We ran PBEsol on Ti5Ir (P4/mmm) and found that its near-Fermi-level density of states (DOS, window half-width ≈ 0.2 eV) is 1.267 states/eV per atom.

When zinc tungsten oxide (P2/c) (-2% biaxial strain in the (010) plane) is calculated with PBEsol, the harmonic average of the effective mass of holes over crystal directions is 0.993 m₀, the strain energy is 7.502 meV atom⁻¹ and the direction-averaged in-plane stress σ<sub>ip</sub> (positive for tension) is -5.303 GPa.

When Nb<sub>5</sub>Mo (P4/mmm) is calculated with PBEsol, the volume per atom is 17.1 A^3/atom.

When Ta<sub>4</sub>CuAgGa<sub>2</sub> (Pm) is calculated with PBEsol, the heat of formation is -0.03 eV atom⁻¹.

When Zr<sub>2</sub>Ta<sub>3</sub>Cr (R-3m) (-1.2% uniaxial strain along [1-100]) is calculated with r²SCAN, the near-Fermi-level density of states (DOS, window half-width ≈ 0.2 eV) is 1.404 states/eV per atom, the strain energy is 1.273 meV atom⁻¹ and the tension-positive uniaxial stress is -1.702 GPa.

We ran HSE06 on rorisite (CaFCl) (+2.4% biaxial strain in the (001) plane, other dimensions held) and found that its average nearest-neighbor distance is 2.597 Å, its smallest first-neighbour distance of chlorine is 3.028 Å and its maximum distance from Cl to its first-shell neighbors is 3.480 Å.

When CrMo<sub>2</sub>C<sub>2</sub> (R-3m) is calculated with HISS, the net spin moment is 0.39 μB per atom.

When C<sub>10</sub>H<sub>8</sub>N<sub>2</sub>Se<sub>2</sub> (P2<sub>1</sub>/c) is calculated with r2SCAN+D3(BJ), the calculated band gap is 2.49 eV.